## Ta3C in R-3m, dilute Sn impurity
r²SCAN results
solution energy of Sn on the C site: 7.12 eV
solution energy of Sn on the C site at saturation: 7.99 eV
volume change per Sn atom substituting for C: 20.0 Å3